DFT results

ScNiAl (Amm2); PBE; net magnetic moment μ 0.00 μB/atom
half-Heusler IrMnSb (F-43m), +2.25% biaxial strain in the (111) plane, other dimensions held; PBEsol; net magnetic moment μ 1.03 μB/atom [observed: unstrained IrMnSb (C1_b half-Heusler, F-43m): saturation moment per atom = 1.27 μB]
ordered Hf0.5Zr0.5O2 (Pc); SCAN; CBM effective mass 1.65 m₀
ordered PdGe0.5Si0.5 (P21), +0.8% biaxial strain in the (001) plane; rev-vdW-DF2; mean density of states in a window of roughly ±0.2 eV centred on E_F 0.298 states/eV per atom